Calculations on an aluminum substitutional on zinc paired with a sulfur substitutional on oxygen in ZnO with HSE06 (remark: the host may rearrange around S_O(+2)) yield a complex binding energy for E_F at the VBM (energy released on pairing) of -0.67 eV.
With r²SCAN+rVV10, we obtain for monoclinic TaTeS (space group P2₁/m, monoclinic) a DOS at the Fermi level (SOC included) of 0.42 per eV per atom.
Calculations on CrMoTe4 (space group P1) with r²SCAN+rVV10 yield a computed band gap of 0.00 eV.
Calculations on a tin substitutional on indium in garnet-type Ca₃In₂Si₃O₁₂ (at the defect's most favorable μ limit) with r²SCAN with HSE06 band edges yield a formation energy for E_F in the middle of the band gap of -0.57 eV.
Calculations on S on W's site in WMoS4 (space group Amm2) with DD-RSH-CAM yield a trap level E_t − E_v (0/-) of 0.69 eV, a trap depth E_c − E_t (0/-) of 0.88 eV, a trap level E_t − E_v (-/2-) of 1.38 eV and a trap depth E_c − E_t (-/2-) of 0.20 eV.
With HSE06, we obtain for a randomly mixed alloy of SrₓCa₁₋ₓTa₂O₆ (x = 0.5) (space group Pnma, orthorhombic) a separation between the VBM and the conduction-band edge close to wave vector (0, 0.25, 0) of 5.26 eV.
Calculations on orthorhombic ZnScInSe₃ (0 4 1) (space group Cmcm, orthorhombic) (terminated by half a plane of ScSe₄, with In beneath) with r²SCAN+rVV10 yield a Δz of surface Sc (positive away from the slab center) of -0.53 angstrom.
Calculations on a neutral sulfur vacancy in trigonal ordered Mg₀.₅Hg₀.₅S (space group P3m1, trigonal) (1a site (0, 0, 0.63), S-rich conditions) with r²SCAN yield a formation energy E_f of 1.54 eV.
With r²SCAN with HSE06 band edges, we obtain for gallium on the indium site in triclinic ordered In₀.₅Ga₁.₅O₃ (space group P1̄, triclinic) (at the defect's most favorable μ limit) an E_form at the VBM (q = +1) of -0.77 eV and an E_form at the VBM (q = 0) of 0.01 eV.
With r²SCAN, we obtain for orthorhombic SmPdAl (0 0 1) (space group Pnma, orthorhombic) (Sm-terminated, with Pd beneath) a Δz of surface Sm (positive away from the slab center) of -0.01 angstrom.
With r²SCAN+rVV10, we obtain for the (110) surface of CdZnSn2As4 (space group I-4) (ending in As over CdSn, from the bulk band edges) a CBM depth below vacuum of 4.87 eV.
With r²SCAN, we obtain for orthorhombic ZnGaAlO₄ (space group Imma, orthorhombic) an average volume per atom of 9.9 Å³/atom.